1. FePt2Ga [I4/mmm]: optB88-vdW total magnetic moment per atom 0.82 μB/atom